First-principles data

formula  system  functional  ⁶⁹Ga nuclear quadrupole coupling eQV_zz/h [MHz]  spin-up minus spin-down electron count in the atom's Voronoi cell [electrons]
gallium nitride GaN  pair made of an Al-on-Ga substitution and a Mn-on-Ga substitution (AlGa–MnGa), charge 0, spin 2, about Cs symmetry, nucleus: Ga with 4 N at 1.94 to 1.97 Å, 3.15 Å from the atom with the most spin, mean of 2 alike  DD-PBE0 on HSE06 geometries  5.14  0.004